Calculated properties

Calculations on BiTe (bismuth monotelluride) (#123) with PET-OMAD-S (machine-learned potential) yield a relative energy (rocksalt phase = 0) of 13.39 meV/atom.
With PET-OMat-S (machine-learned potential), we obtain for NaCl-type mercury selenide (starting from the I4/mmm structure) a relative energy (rocksalt phase = 0) of 0.00 meV/atom.
Calculations on 2H-zinc selenide with r2SCAN yield a relative energy (rocksalt phase = 0) of -314.6 meV/atom.
Calculations on KAt (potassium astatide) (#216) with PBEsol yield a relative energy (rocksalt phase = 0) of 121.0 meV/atom.